First-principles data

compound	space group	system	functional	remark	energy of substitution [eV]
tetragonal NbP	I41md	As_P, 1 in 18	MACE-MPA-0 (machine-learned potential)	-	0.71
Si7Ge	P-43m	Sn substituting for Ge, 1 in 4	DFT (r2SCAN)	-	0.58
tetragonal ZrGeO4	P4/nbm	In_Ge, 1 in 4	r2SCAN+D3(BJ)-ATM	-	2.64
Cu2HgSiSe4	I-4	In substituting for Si, 1 in 4	PET-MAD-S 1.6 (machine-learned potential)	-	-0.44
lautite (CuAsS)	-	Ni_Cu, 1 in 8	DFT (PBE)	-	0.05
orthorhombic NbTaN2	Imm2	S_N (next to 4 Nb and 2 Ta), 1 in 16	DFT (r2SCAN)	-	2.62
W4Se5Te3	P3m1	I substituting for Te (site 2 of 3), 1 in 9	PBE+D3(BJ)	-	0.96
monoclinic Hg3Cd3STe5	Cm	Cu_Hg (site 1 of 3), 1 in 9	RPBE	doubtful: it includes the strain energy of another functional's geometry	1.15
trigonal MoTaS2Se2	P3m1	P_S (next to 3 Ta), 1 in 8	DFT (LDA)	-	2.25
tetragonal ThGeTe	I4/mmm	Cl_Te, 1 in 10	r2SCAN+SOC	doubtful: it includes the strain energy of another functional's geometry	-0.90
rhombohedral SrBaNBr	R3m	C_N, 1 in 7	DFT (PBEsol)	-	3.84
CdAs2	I4122	Ag substituting for Cd, 1 in 8	MACE-MPA-0 (machine-learned potential)	-	0.50
WMoS4	P-6m2	Sb substituting for Mo, under +2% of biaxial strain in the (0001) plane, 1 in 4	PET-OMat-S+D3(BJ) (machine-learned potential)	-	5.09
antifluorite Mg2Si	-	Ag_Mg, 1 in 32	DFT (PBEsol)	doubtful	0.56
monoclinic Al3Ga2P5	Cm	Sn_Ga, 1 in 6	PET-MAD-S 1.6 (machine-learned potential)	-	1.11
tetragonal Ga2S2Te	I41md	Ge_Ga, 1 in 12	DFT (r2SCAN)	-	2.04
monoclinic Ti2ZrN3	C2/m	Mo_Zr, 1 in 5	PET-OMAD-S (machine-learned potential)	-	3.01
α-CdSO4	-	Ga_Cd, 1 in 4	PET-OMat-S (machine-learned potential)	-	1.16
HfSnO4	Cmmm	N substituting for O (next to 2 Hf and 1 Sn), 1 in 16	SevenNet-0 (machine-learned potential)	-	4.72
monoclinic Al3ScN4	Cm	Mg_Sc (site 2 of 2), 1 in 4	DFT (PBE)	-	3.20
monoclinic SnGe3C4	Pm	Ga_Ge (site 1 of 3), 1 in 12	DFT (r2SCAN)	-	-0.37
cubic TlLi3Te3	Pm-3m	Mg_Tl, 1 in 8	MACE-MPA-0 (machine-learned potential)	-	-1.16
SnHgSeTe	Pm	In substituting for Hg (next to 1 Se and 5 Te), under -1.6% of biaxial strain in the (100) plane ({100} on the underlying tetragonal axes), 1 in 8	rVV10	-	-0.73
trigonal AgSb2AlTe5	P3m1	Ge_Al, 1 in 4	r2SCAN+rVV10	-	0.68
Ba2TiSnO6	Amm2	Bi substituting for Ti, 1 in 4	DFT (PBEsol)	-	7.22
hexagonal W3Ta2CN4	P-6m2	S_C, 1 in 4	DFT (PBEsol)	-	0.53
AlIn2Ga2P5	I-4m2	As substituting for P (next to 4 In), 1 in 25	DFT (LDA)	doubtful: it includes the strain energy of another functional's geometry	0.16
In3Al2As5	Cm	Te substituting for As (site 2 of 5), 1 in 15	DFT (PBE)	doubtful: it includes the strain energy of another functional's geometry	0.70
monoclinic TiZrTe4	P2/m	Hf_Ti, 1 in 4	r2SCAN+rVV10	doubtful: it includes the strain energy of another functional's geometry	-0.52
monoclinic Zn6S5Te	Cm	Ga_Zn (site 5 of 6), 1 in 12	PET-OMat-S (machine-learned potential)	-	1.21
purple plague (Al2Au)	Fm-3m	Zn_Au, 1 in 16	DFT (LDA)	doubtful: it includes the strain energy of another functional's geometry	1.33
hexagonal close-packed Re	-	Mo_Re, 1 in 36	PET-OMAD-S (machine-learned potential)	-	0.37